First-principles data

Q: What does r2SCAN meta-GGA give for an In atom (bonded to 5 O; 3.00 Å from the defect) at an O vacancy (charge +2; the missing O was bonded to 3 In and 1 Zn; nearest metals Zn at 2.1 Å, In at 2.4 Å, In at 2.5 Å, In at 3.0 Å and Zn at 3.7 Å) in amorphous indium-zinc oxide (2:1 In:Zn) (remark: not checked against measurements; a learned potential made the glass; includes a lasting rearrangement of the glass; without the cell's charged background, about 0.2 eV higher per unit of positive charge; with the core hole its sign may differ)?
A: The initial-state In 1s core-level binding energy shift relative to the In average in the defect-free film is 0.06 eV and the In 1s binding energy shift in the initial-state approximation, relative to the same atom without the defect is -0.21 eV.

Task: estimate the r2SCAN meta-GGA result for an In atom (bonded to 6 O; 2.73 Å from the defect) at interstitial H (charge +1; as a hydroxyl; nearest metals In at 2.5 Å, In at 2.7 Å, In at 2.7 Å, In at 2.8 Å and In at 2.9 Å) in amorphous indium-gallium oxide (2:1 In:Ga) (remark: not checked against measurements; a learned potential made the glass; without the cell's charged background, about 0.2 eV higher per unit of positive charge; with the core hole its sign may differ).
Answer: initial-state In 1s core-level binding energy shift relative to the In average in the defect-free film 0.23 eV and In 1s binding energy shift in the initial-state approximation, relative to the same atom without the defect 0.19 eV

Task: estimate the r2SCAN meta-GGA result for an In atom (bonded to 5 O and 1 H; to 6 O without the defect; 2.13 Å from the defect) at an O vacancy holding one H (charge +1; as H on metal; the missing O was bonded to 2 In and 2 Zn; nearest metals Zn at 1.9 Å, In at 2.2 Å, In at 2.3 Å, Zn at 2.7 Å and In at 3.8 Å) in amorphous indium-zinc oxide (5:1 In:Zn) (remark: not checked against measurements; a learned potential made the glass; without the cell's charged background, about 0.2 eV higher per unit of positive charge; with the core hole its sign may differ).
Answer: initial-state In 1s core-level binding energy shift relative to the In average in the defect-free film 0.09 eV and In 1s binding energy shift in the initial-state approximation, relative to the same atom without the defect 0.37 eV